Q: What does r2SCAN with a full core hole give for the mean spectrum of 8 random O atoms in amorphous mixed oxide of indium, gallium and zinc in the atomic proportions 3:1:2 (non-defective cell, melt-quench realization 2, spectrum broadened by 1 eV, photon energies calibrated using the experimental ZnO peak) (remark: not checked against measurements; a learned potential made the glass)?
A: The O K-edge absorption cross section at the 1st of 2 peaks is 0.97 Mb and the peak absorption cross section at the oxygen K edge (2nd peak out of 2) is 0.82 Mb.

Q: What does r2SCAN with half a core hole give for an O atom (neighbours Zn at 1.87 Å (which has 4 O), Zn at 1.92 Å (4 O), In at 2.12 Å (5 O); 3.22 Å from the defect) at an O vacancy (charge +2; the missing O was bonded to 1 In, 1 Ga and 2 Zn; nearest metals Zn at 2.4 Å, Zn at 2.4 Å, Ga at 2.6 Å, Zn at 3.3 Å and Ga at 3.4 Å) in amorphous mixed oxide of indium, gallium and zinc in the atomic proportions 1:1:2 (broadening = 1 eV, energy calibrated to expt. ZnO peak) (remark: not checked against measurements; a learned potential made the glass; includes a lasting rearrangement of the glass)?
A: The O K-edge absorption cross section at the 1st of 3 peaks is 0.89 Mb, the peak absorption cross section at the oxygen K edge (2nd peak out of 3) is 0.91 Mb and the oxygen K-edge X-ray absorption cross section at peak 3 of 3 is 0.87 Mb.

Task: estimate the LAK with a full core hole on r2SCAN geometries result for an O atom (neighbours Ga at 1.86 Å (which has 4 O), In at 2.13 Å (5 O), In at 2.21 Å (5 O); 2.43 Å from the defect) at an O vacancy (charge +2; the missing O was bonded to 3 In and 1 Ga; nearest metals In at 2.2 Å, Ga at 2.3 Å, In at 2.3 Å, In at 2.8 Å and Ga at 3.1 Å) in a-InGaO (In:Ga = 3:1) (broadening = 1 eV, energy calibrated to expt. ZnO peak) (remark: not checked against measurements; a learned potential made the glass).
Answer: O K-edge absorption cross section at the 1st of 2 peaks 1.11 Mb and peak absorption cross section at the oxygen K edge (2nd peak out of 2) 0.73 Mb

Task: estimate the LAK with a full core hole on r2SCAN geometries result for an O atom (neighbours Ga at 1.85 Å (which has 4 O), Ga at 1.99 Å (4 O), Zn at 1.99 Å (4 O), In at 2.37 Å (5 O); 2.45 Å from the defect) at an O vacancy (charge 0; the missing O was bonded to 2 In and 1 Ga; nearest metals In at 1.6 Å, Ga at 1.9 Å, In at 2.0 Å, Ga at 3.2 Å and Ga at 3.2 Å) in amorphous mixed oxide of indium, gallium and zinc in the atomic proportions 1:3:2 (broadening = 1 eV, energy calibrated to expt. ZnO peak) (remark: not checked against measurements; a learned potential made the glass).
Answer: O K-edge absorption cross section at the 1st of 3 peaks 0.94 Mb, peak absorption cross section at the oxygen K edge (2nd peak out of 3) 1.10 Mb and oxygen K-edge X-ray absorption cross section at peak 3 of 3 0.40 Mb

Task: estimate the LAK with a full core hole on r2SCAN geometries result for an O atom (neighbours Ga at 1.91 Å (which has 4 O), Zn at 1.97 Å (4 O), Zn at 2.05 Å (5 O), In at 2.63 Å (6 O); 1.75 Å from the defect) at an O vacancy (charge +2; the missing O was bonded to 1 In, 1 Ga and 1 Zn; nearest metals Ga at 1.7 Å, Zn at 2.4 Å, In at 2.9 Å, Zn at 3.1 Å and In at 3.6 Å) in melt-quenched amorphous InGaZnO4 (quench rate 270 K/ps) (broadening = 1 eV, energy calibrated to expt. ZnO peak) (remark: not checked against measurements; a learned potential made the glass; the structure isn't a minimum in HSE06).
Answer: O K-edge absorption cross section at the 1st of 3 peaks 0.93 Mb, peak absorption cross section at the oxygen K edge (2nd peak out of 3) 0.92 Mb and oxygen K-edge X-ray absorption cross section at peak 3 of 3 0.51 Mb

Q: What does r2SCAN with a full core hole give for an O atom (neighbours Zn at 1.94 Å (which has 4 O), Zn at 1.96 Å (4 O), Zn at 1.97 Å (4 O), Zn at 2.05 Å (5 O)) in amorphous mixed oxide of indium, gallium and zinc in the atomic proportions 1:1:4 (non-defective cell, melt-quench realization 4, spectrum broadened by 1 eV, photon energies calibrated using the experimental ZnO peak) (remark: not checked against measurements; a learned potential made the glass)?
A: The O K-edge absorption cross section at the 1st of 3 peaks is 0.98 Mb, the peak absorption cross section at the oxygen K edge (2nd peak out of 3) is 0.85 Mb and the oxygen K-edge X-ray absorption cross section at peak 3 of 3 is 0.50 Mb.

Q: What does LAK with a full core hole on r2SCAN geometries give for an O atom (of a hydroxyl; neighbours In at 2.16 Å (which has 6 O), In at 2.17 Å (6 O), In at 2.38 Å (5 O); H at 1.003 Å; 1.0 Å from the defect) at interstitial H (charge +1; as a hydroxyl; nearest metals Zn at 2.4 Å, In at 2.7 Å, In at 2.9 Å, In at 2.9 Å and In at 2.9 Å) in amorphous mixed oxide of indium, gallium and zinc in the atomic proportions 5:1:3 (broadening = 1 eV, energy calibrated to expt. ZnO peak) (remark: not checked against measurements; a learned potential made the glass; includes a lasting rearrangement of the glass)?
A: The O K-edge absorption cross section at the 1st of 3 peaks is 0.65 Mb, the peak absorption cross section at the oxygen K edge (2nd peak out of 3) is 1.22 Mb and the oxygen K-edge X-ray absorption cross section at peak 3 of 3 is 0.46 Mb.

Task: estimate the r2SCAN with half a core hole result for an O atom (neighbours Ga at 1.87 Å (which has 4 O), In at 2.22 Å (6 O), In at 2.32 Å (6 O)) in amorphous In-Ga-Zn oxide (In:Ga:Zn = 4:2:3) (defect-free, quenched sample 1, 1 eV broadening, energy scale calibrated to ZnO's measured peak) (remark: not checked against measurements; a learned potential made the glass).
Answer: O K-edge absorption cross section at the 1st of 2 peaks 0.99 Mb and peak absorption cross section at the oxygen K edge (2nd peak out of 2) 1.11 Mb

Q: What does r2SCAN with half a core hole give for an O atom (of a hydroxyl; neighbours In at 2.26 Å (which has 6 O), In at 2.28 Å (5 O), In at 2.33 Å (6 O); H at 0.980 Å; 0.98 Å from the defect) at interstitial H (charge +1; as a hydroxyl; nearest metals In at 2.7 Å, In at 2.7 Å, Ga at 2.8 Å, In at 2.8 Å and In at 2.9 Å) in a-InGaO (In:Ga = 1:1) (broadening = 1 eV, energy calibrated to expt. ZnO peak) (remark: not checked against measurements; a learned potential made the glass; includes a lasting rearrangement of the glass)?
A: The O K-edge absorption cross section at the 1st of 2 peaks is 0.87 Mb and the peak absorption cross section at the oxygen K edge (2nd peak out of 2) is 1.69 Mb.

Task: estimate the r2SCAN with half a core hole result for an O atom (neighbours Zn at 1.89 Å (which has 4 O), Zn at 2.02 Å (4 O), In at 2.10 Å (6 O), Zn at 2.14 Å (4 O)) in a-InZnO (In:Zn = 1:3) (non-defective cell, melt-quench realization 1, spectrum broadened by 1 eV, photon energies calibrated using the experimental ZnO peak) (remark: not checked against measurements; a learned potential made the glass).
Answer: O K-edge absorption cross section at the 1st of 3 peaks 1.18 Mb, peak absorption cross section at the oxygen K edge (2nd peak out of 3) 0.91 Mb and oxygen K-edge X-ray absorption cross section at peak 3 of 3 0.54 Mb

Task: estimate the r2SCAN with a full core hole result for an O atom (neighbours Zn at 1.90 Å (which has 4 O), Zn at 1.96 Å (4 O), In at 2.18 Å (5 O), In at 2.44 Å (6 O); 1.56 Å from the defect) at an O vacancy (charge +2; the missing O was bonded to 3 In and 2 Zn; nearest metals In at 2.0 Å, In at 2.4 Å, Zn at 2.5 Å, Zn at 2.7 Å and In at 2.7 Å) in a-InZnO (In:Zn = 1:1) (broadening = 1 eV, energy calibrated to expt. ZnO peak) (remark: not checked against measurements; a learned potential made the glass).
Answer: O K-edge absorption cross section at the 1st of 2 peaks 1.08 Mb and peak absorption cross section at the oxygen K edge (2nd peak out of 2) 0.79 Mb

Task: estimate the r2SCAN with half a core hole result for an O atom (neighbours Zn at 2.05 Å (which has 4 O), In at 2.16 Å (5 O), In at 2.32 Å (5 O), In at 2.32 Å (5 O)) in amorphous mixed oxide of indium, gallium and zinc in the atomic proportions 2:1:2 (non-defective cell, melt-quench realization 1, spectrum broadened by 1 eV, photon energies calibrated using the experimental ZnO peak) (remark: not checked against measurements; a learned potential made the glass).
Answer: O K-edge absorption cross section at the 1st of 4 peaks 1.33 Mb, peak absorption cross section at the oxygen K edge (2nd peak out of 4) 0.69 Mb, oxygen K-edge X-ray absorption cross section at peak 3 of 4 0.71 Mb and cross section at the 4th of 4 maxima in the O K-edge XANES 0.50 Mb

Task: estimate the LAK with a full core hole on r2SCAN geometries result for an O atom (neighbours In at 2.10 Å (which has 5 O), In at 2.17 Å (5 O), In at 2.27 Å (5 O), In at 2.39 Å (6 O); 2.72 Å from the defect) at an O vacancy (charge 0; the missing O was bonded to 4 In; nearest metals In at 2.0 Å, In at 2.0 Å, In at 2.4 Å, In at 2.7 Å and In at 4.0 Å) in amorphous In2O3 (a-In2O3) (broadening = 1 eV, energy calibrated to expt. ZnO peak) (remark: not checked against measurements; a learned potential made the glass; it may ionize in a larger cell).
Answer: O K-edge absorption cross section at the 1st of 3 peaks 1.14 Mb, peak absorption cross section at the oxygen K edge (2nd peak out of 3) 0.62 Mb and oxygen K-edge X-ray absorption cross section at peak 3 of 3 0.36 Mb

Q: What does r2SCAN with a full core hole give for an O atom (neighbours Ga at 1.86 Å (which has 4 O), Ga at 1.86 Å (4 O), Zn at 2.06 Å (4 O); 2.3 Å from the defect) at an O vacancy (charge +2; the missing O was bonded to 1 In, 1 Ga and 1 Zn; nearest metals Ga at 2.3 Å, Zn at 2.4 Å, In at 2.5 Å, Ga at 2.7 Å and Zn at 3.2 Å) in amorphous mixed oxide of indium, gallium and zinc in the atomic proportions 1:3:6 (broadening = 1 eV, energy calibrated to expt. ZnO peak) (remark: not checked against measurements; a learned potential made the glass)?
A: The O K-edge absorption cross section at the 1st of 3 peaks is 0.95 Mb, the peak absorption cross section at the oxygen K edge (2nd peak out of 3) is 0.79 Mb and the oxygen K-edge X-ray absorption cross section at peak 3 of 3 is 0.56 Mb.

Task: estimate the LAK with a full core hole on r2SCAN geometries result for an O atom (of a hydroxyl; neighbours In at 2.20 Å (which has 5 O), In at 2.21 Å (6 O), In at 2.38 Å (6 O); H at 1.009 Å; 1.01 Å from the defect) at interstitial H (charge +1; as a hydroxyl; nearest metals In at 2.6 Å, In at 2.6 Å, In at 2.8 Å, In at 2.9 Å and In at 3.1 Å) in amorphous In-Ga-Zn oxide (In:Ga:Zn = 3:1:1) (1 eV broadening, energy scale calibrated to ZnO's measured peak) (remark: not checked against measurements; a learned potential made the glass).
Answer: O K-edge absorption cross section at the 1st of 2 peaks 0.88 Mb and peak absorption cross section at the oxygen K edge (2nd peak out of 2) 1.61 Mb

Q: What does r2SCAN with half a core hole give for an O atom (neighbours Ga at 1.83 Å (which has 4 O), Ga at 1.87 Å (4 O), In at 2.32 Å (6 O)) in amorphous mixed oxide of indium, gallium and zinc in the atomic proportions 2:2:1 (non-defective cell, melt-quench realization 1, spectrum broadened by 1 eV, photon energies calibrated using the experimental ZnO peak) (remark: not checked against measurements; a learned potential made the glass)?
A: The O K-edge absorption cross section at the 1st of 3 peaks is 0.84 Mb, the peak absorption cross section at the oxygen K edge (2nd peak out of 3) is 1.23 Mb and the oxygen K-edge X-ray absorption cross section at peak 3 of 3 is 0.49 Mb.

Q: What does r2SCAN with half a core hole give for an O atom (neighbours In at 2.09 Å (which has 5 O), In at 2.16 Å (6 O), In at 2.19 Å (6 O), In at 2.38 Å (5 O)) in amorphous mixed oxide of indium, gallium and zinc in the atomic proportions 10:1:1 (non-defective cell, melt-quench realization 4, spectrum broadened by 1 eV, photon energies calibrated using the experimental ZnO peak) (remark: not checked against measurements; a learned potential made the glass)?
A: The O K-edge absorption cross section at the 1st of 2 peaks is 1.56 Mb and the peak absorption cross section at the oxygen K edge (2nd peak out of 2) is 0.81 Mb.